Calculated properties

Calculations on Co3Mo (I4/mmm) (keeping the MoPt3 lattice) with DFT (PBEsol) yield a net magnetization of 0.69 μ_B/atom.
With r2SCAN meta-GGA, we obtain for anti-rutile NTi2 an ab-plane electron-phonon resistivity at 300 K of 37.90 μΩ·cm, a phonon contribution to the c-axis resistivity at 300 K of 13.23 μΩ·cm, a dimensionless electron–phonon coupling λel-ph of 0.362 and an electronic mean free path ℓ at 300 K of 5.827 nm.
With SOGGA, we obtain for Mg2S2Se3TeZn4 (P1) a reciprocal of the direction-averaged inverse hole effective mass of 0.380 mₑ.
Calculations on Ag2CaGeS4 (I222) (+1.5% uniaxial deformation along [100]) with r2SCAN meta-GGA yield an average volume per atom of 21.9 Å³/atom.
With HSE06 hybrid DFT, we obtain for CaCuLaNi (Amm2) (remark: doubtful: it includes the strain energy of another functional's geometry) a ΔEf of -0.17 eV atom⁻¹.
With SCAN+rVV10, we obtain for BrI2La (P21/m) an average electron effective mass of 2.09 mₑ.
With DFT (PBEsol), we obtain for SrMg2H6 (P4/mmm) (at 8 GPa) (remark: without LO-TO splitting) a highest phonon wavenumber at q = 0 (without LO–TO splitting) of 2079 cm-1.
With r2SCAN meta-GGA, we obtain for Au5Er (F-43m) a calculated band gap of 0.00 eV.
Calculations on GeSi4Sn (P3m1) (-0.8% uniaxial deformation along [0001]) with DFT (PBEsol) yield an average volume per atom of 22.5 Å³/atom.
With optB86b-vdW, we obtain for SnSi2O6 (Ima2) (remark: doubtful: it includes the strain energy of another functional's geometry) a mixing energy relative to SiO2 and SnO2 in the Ibam structure of 45.32 meV/atom.
With r2SCAN+rVV10, we obtain for TaNiCo4 (F-43m) a near-Fermi-level density of states (DOS, window half-width ≈ 0.4 eV) of 1.074 states/eV per atom, a spin polarization near EF of -59.48 % and a largest local spin magnetic moment μ_spin of 1.730 μ_B.
With r2SCAN+D3(BJ), we obtain for HfPt2Se8Sn (P2/m) (+1.2% uniaxial deformation along [100]) a lowest zone-centre optic mode frequency (negative when imaginary) of -58.83 cm-1.
Calculations on Co2GaTi (Fm-3m) (+4.5% (001) biaxial strain) with SevenNet-l3i5 (machine-learned potential) (remark: without LO-TO splitting) yield a highest phonon wavenumber at q = 0 (without LO–TO splitting) of 195 cm-1.
With LDA (VWN), we obtain for BeRbSb (P-6m2) (keeping the KBeSb lattice) a calculated smallest valence-to-conduction band gap at the same k-point of 1.146 eV.
Calculations on F6MgW (Fm-3m) with DFT (PBEsol) (remark: doubtful: the average over energy may be far from the value at the Fermi level itself, and can even change the other way) yield a near-Fermi-level density of states (DOS, window half-width ≈ 0.2 eV) of 1.789 states/eV per atom.
Calculations on GaOSc2Ti (P4/mmm) with r2SCAN+D3(BJ) yield a near-Fermi-level density of states (DOS, window half-width ≈ 0.2 eV) of 0.646 states/eV per atom, a spin polarization near EF of 6.81 % and a largest local spin magnetic moment μ_spin of 0.616 μ_B.